With r²SCAN with spin–orbit coupling, we obtain for Cu2MgO4 [I4_1/amd] a spin splitting of the valence band of 0.00 meV, an α (VB spin splitting) of 0.00 eV Å, a SOC-induced conduction-band spin splitting of 0.00 meV and a SOC-induced spin-splitting parameter α (conduction band) of 0.00 eV Å.

With r²SCAN with spin–orbit coupling, we obtain for BiGa2AlSe6 [C2/c] a spin splitting of the valence band of 0.00 meV, an α (VB spin splitting) of 0.00 eV Å, a SOC-induced conduction-band spin splitting of 0.00 meV and a SOC-induced spin-splitting parameter α (conduction band) of 0.00 eV Å.

Calculations on K2TeI4Cl2 [C2/m] with r²SCAN with spin–orbit coupling yield a spin splitting of the valence band of 0.00 meV, an α (VB spin splitting) of 0.00 eV Å, a SOC-induced conduction-band spin splitting of 0.00 meV and a SOC-induced spin-splitting parameter α (conduction band) of 0.00 eV Å.

Calculations on LiBC4N4 [P-43m] with r²SCAN with spin–orbit coupling yield a spin splitting of the valence band of 0.00 meV, a CB split-off energy of 0.010 eV and a SOC-induced conduction-band spin splitting of 0.00 meV.

Calculations on Ag2SnTeS2 [Cmc2_1] with r²SCAN with spin–orbit coupling yield a spin splitting of the valence band of 0.00 meV, an α (VB spin splitting) of 0.09 eV Å, a SOC-induced conduction-band spin splitting of 14 meV and a SOC-induced spin-splitting parameter α (conduction band) of 0.59 eV Å.

Calculations on CsSnS3 [P-1] with r²SCAN with spin–orbit coupling yield a spin splitting of the valence band of 0.00 meV, an α (VB spin splitting) of 0.00 eV Å, a SOC-induced conduction-band spin splitting of 0.00 meV and a SOC-induced spin-splitting parameter α (conduction band) of 0.00 eV Å.

Calculations on SrTaO2N [Pmc2_1] with r²SCAN with spin–orbit coupling yield a spin splitting of the valence band of 0.00 meV, a SOC-induced conduction-band spin splitting of 64 meV and a SOC-induced spin-splitting parameter α (conduction band) of 0.66 eV Å.

With r²SCAN with spin–orbit coupling, we obtain for AgZnGaSe3 [Cm] a spin splitting of the valence band of 0.00 meV, a SOC-induced conduction-band spin splitting of 0.00 meV and a SOC-induced spin-splitting parameter α (conduction band) of 0.14 eV Å.